Computed values

According to MS-PBEl, Nb2TiSe6 [C2/m, no. 12] (remark: doubtful: it includes the strain energy of another functional's geometry) has a ΔEf of -0.88 eV atom⁻¹.

According to rVV10, a sheet of Hf4PtS10 [C2/m] (1 layer) has an ionisation energy of 6.41 eV.

At the hybrid DFT (HSE06) level, BaPd3Ga2 [P6/mmm, no. 191] shows a DOS within ~0.4 eV of EF of 0.238 states/eV per atom.

At the hybrid DFT (HSE06) level, a neutral Vac_S center (site 1 of 5) in Pb3Zn2S5 [Cm, no. 8] (30-atom cell, from the pure elements) (remark: doubtful: it includes the strain energy of another functional's geometry) shows an energy of formation of 3.60 eV.

At the GAM level, a Sb_Te center (site 1 of 3) in WMoSTe3 [Cm, no. 8] (1 in 12) (remark: doubtful: it includes the strain energy of another functional's geometry) shows a ΔE_sub of 1.04 eV.

According to EAM (force field), Co4Pt5Ni4 [I4/m, no. 87] has a K0 of 201 GPa.

According to r2SCAN+SOC, MgZr2 [C2/m, no. 12] (remark: doubtful: it includes the strain energy of another functional's geometry) has a ΔEf of 0.03 eV atom⁻¹.

At the AM05 level, the (100) surface of La2Zn2In [P4/mbm] (14.4 Å film) (remark: doubtful: it includes the strain energy of another functional's geometry) shows a γ_surf of 1.18 J/m².

At the SOGGA level, a neutral Ga vacancy (5-fold site) in Y2Ni4Ga3Si [P-4m2] (30-atom cell) shows a DOS within ~0.4 eV of EF of 0.666 states/eV per atom.

At the DFT (r2SCAN) level, a neutral Vac_Y center in Mg3YZn3 [P63/m, no. 176] (28-atom cell) shows a DOS within ~0.4 eV of EF of 0.426 states/eV per atom.

According to DFT (r2SCAN), a VCr2Mn3(101) slab [P4/mmm, no. 123] (8.0 Å film) has an electron work function of 4.08 eV.

According to SevenNet-0 (machine-learned potential), Mg3Y3PdCu2 [P-62m] has a GH of 11.45 GPa, an aggregate Young's modulus Y (VRH) of 32.30 GPa, a c11 of 71.99 GPa, a c12 of 49.40 GPa, a c13 of 57.76 GPa and a c33 of 68.03 GPa.

At the SevenNet-0 (machine-learned potential) level, a Te_P center (site 2 of 4) in Ga3Al4P4As3 [R3m, no. 160] (1 in 12) shows a ΔE_sub of 0.31 eV.

According to DFT (PBEsol), RbMn2Cr3S8 [Cm, no. 8] has a density ρ of 4.180 g/cm^3, a ⟨dNN⟩ of 2.389 Å, an a of 17.45 Å, a unit-cell parameter b of 3.387 Å, a unit-cell edge length c of 8.445 Å and a lattice angle β of the conventional cell of 104.6 degrees.

According to DFT (PBEsol), Ba2SrMg3O6 [C2, no. 5] has a CBM effective mass of 0.40 m₀.

At the PET-OMAD-S (machine-learned potential) level, a neutral Al vacancy (site 2 of 4) in Sc3HfAl8 [Cm] (36-atom cell, from the pure elements) shows an energy of formation of 1.72 eV.